compound	symmetry	lab value	method	result
La2Y3S4	C2/m	-	r2SCAN	CIE L* 75; CIE a* 9; b* 16; C*_ab 18
MAX-phase Hf2SnN	-	-	r2SCAN	volume-normalized absorption cross section of a small nanosphere in water (400–700 nm) 14 μm²/μm³; volume-normalized absorption cross section of a small nanosphere in water (700–1350 nm) 5.2 μm²/μm³
RbCoIrS3	P21/m	-	r2SCAN	abs(C_Q) for Co 52.5 MHz; max. NQR freq. (Co) 11.1 MHz
RbAgF3	I4/mcm, #140	-	r2SCAN	unscreened intraband plasma energy 2.57 eV; minimum Drude plasma frequency over polarization directions 2.27 eV; lowest plasmon energy 2.72 eV; width of the transparent region above the plasmon frequency 7.60 eV; interband ε_2 averaged over 800–2500 nm 9.3
Ca2Pt2In3Ge	Cm, #8	-	r2SCAN	reflection dip wavelength λ_dip 490 nm; reflectance at the dip minimum 48 %
BaSnO3	R-3m, #166	BaSnO3 (cubic, Pm-3m): density = 7.24 g/cm³ (298 K)	r2SCAN	energy above hull (E_hull) 114 meV per atom; cohesive energy of the solid 5.11 eV/atom; calculated density 6.55 g/cm³; formation energy per atom including spin-orbit coupling -2.344 eV/atom
C16H10CdCl2N10S2	P-1, #2	-	r2SCAN+rVV10	Cd 4d electron count per atom (filled states) 10; cadmium 4d band centre (filled states only, valence band top at zero) -6.85 eV; C 2p electron count per atom (filled states) 2.5; carbon 2p band centre (filled states only, valence band top at zero) -5.16 eV; N 2p electron count per atom (filled states) 3.4; nitrogen 2p band centre (filled states only, valence band top at zero) -4.33 eV
AlSe	R3m, #160	-	r2SCAN+rVV10	compression modulus 31 GPa
Au8Sb	I4/mmm, #139	-	r2SCAN	calculated SOC-corrected band gap 0.00 eV
C17H13N3O	P-1, #2	-	r2SCAN+rVV10	electron effective mass 8.50 mₑ
GeSeBr	C2/m, #12	-	r2SCAN+rVV10	electron density-of-states effective mass 1.2 mₑ; N_C (300 K) 3.4e+19 cm^-3; energy separation between the two lowest conduction bands 0.49 eV; hole effective mass 0.90 mₑ; DOS effective mass m*_DOS (holes) 1.1 mₑ; effective density of states for holes at T = 300 K 3.1e+19 cm^-3
IF7	Aea2, #41	-	r2SCAN+rVV10	I–F nearest-neighbor distance 1.82 angstrom
SrAuGe3	I4mm, #107	-	r2SCAN	interband part of Im ε(ω) at a photon energy of 3 eV 19; interband part of Im ε(ω) at a photon energy of 5 eV 7.3
Ti4MoIn3	P4/mmm, #123	-	r2SCAN	EFG V_zz (Mo) 12.6 ×10²¹ V/m²; EFG asymmetry parameter η at the Mo site 0.00; abs(C_Q) for Mo 6.73 MHz; max. NQR freq. (Mo) 2.02 MHz
LaMg2Ag	Cmcm, #63	-	r2SCAN	La 5d PDOS at E_F (states/eV/La atom) 1.31; La 4f PDOS at E_F (states/eV/La atom) 0.11; Ag 4d PDOS at E_F (states/eV/Ag atom) 0.028
Cs5TaO4Cl2	Amm2, #38	-	r2SCAN+rVV10	volume 29 A^3/atom
ZnIn2Te3S	P1	-	r2SCAN+rVV10	EFG V_zz (Zn) -1.69 ×10²¹ V/m²; EFG asymmetry parameter η at the Zn site 0.25; abs(C_Q) for Zn 4.97 MHz; max. NQR freq. (Zn) 1.47 MHz; EFG V_zz (S) -9.24 ×10²¹ V/m²; EFG asymmetry parameter η at the S site 0.33
NaCuIn2Te4	I-4, #82	-	r2SCAN with spin–orbit coupling	valence-band Δ_SO 0.52 eV; valence-band spin splitting 5 meV; valence-band spin-splitting coefficient α 0.20 eV Å; conduction-band spin splitting Δ_c 0.00 meV; k-linear conduction-band spin-splitting coefficient 0.06 eV Å
C6H2CdN2O4	P21/c, #14	-	r2SCAN+rVV10	m_h at 17° to the (001) plane normal 1.8 mₑ; hole effective mass along the b axis 4.2 mₑ; hole effective mass at 17° from the a axis 4.4 mₑ
TeS	P1	-	GW (G0W0 from r2SCAN)	calculated direct gap E_g^dir 1.80 eV; Z(VBM) 0.74; Z_CBM 0.76; calculated SOC-corrected band gap 1.37 eV; calculated spin-orbit-corrected direct band-gap energy 1.72 eV
Sc4TeSe	P21/m, #11	-	r2SCAN	slope of ln(magnetic moment) vs. ln(volume) 1.34; bulk modulus 69.7 GPa
Ti4C3O	Cmmm	-	r2SCAN	stiffness matrix element C11 500 GPa; stiffness matrix element C12 125 GPa; stiffness matrix element C13 137 GPa; stiffness matrix element C22 530 GPa; stiffness matrix element C23 125 GPa; stiffness matrix element C33 513 GPa
Zr12Co6In	Im-3, #204	-	r2SCAN	Zr 4d electron count per atom (filled states) 3.1; Zr 4d-band center vs. E_F (occupied states) -1.97 eV; Co 3d electron count per atom (filled states) 7.9; Co 3d-band center vs. E_F (occupied states) -2.03 eV; In 5s electron count per atom (filled states) 1.2; In 5s-band center vs. E_F (occupied states) -6.23 eV
C5H6N2O4	P-1	-	r2SCAN+rVV10	electron density-of-states effective mass 4.9 mₑ; N_C (300 K) 2.7e+20 cm^-3; energy separation between the two lowest conduction bands 0.07 eV; hole effective mass 29 mₑ; DOS effective mass m*_DOS (holes) 16 mₑ; effective density of states for holes at T = 300 K 1.6e+21 cm^-3